First-principles data

Compound, Space group, System, Theory, Remark, Result
triclinic Ni4CuAg, "P-1, triclinic", -, DFT (PBEsol), -, net moment 0.3 μB/atom
tetragonal Rb2NaScBr6, "I4/m, tetragonal", "iodine dopant on a bromine site (2-fold site), 1 in 30", BLYP, doubtful: it includes the strain energy of another functional's geometry, substitution energy 0.7 eV